Simulation summary

- BaIr4Sn6 [I-42m], neutral Ba vacancy, Ba-rich: r2SCAN energy of formation 2.39 eV
- Mg$_{2}$SiSe$_{4}$ [Pnma, orthorhombic], P-for-Si substitution: r2SCAN with HSE06 band edges (remark: further charges may be stable) emission linewidth at 300 K for hole capture by the -1 charge state 0.51 eV
- (310)-oriented Ba$_{4}$B$_{2}$ON$_{4}$ surface [Cmce, orthorhombic], N-terminated, with Ba beneath, from the bulk band edges: r2SCAN electron affinity -0.65 eV
- (210)-oriented rock-salt ZnO surface [Fm$\bar{3}$m, cubic], ZnO-terminated, with ZnO beneath, from the bulk band edges: r2SCAN ionization potential (IP) 5.40 eV; vs experimental value: ZnO (P63mc): ionisation energy 7.4 eV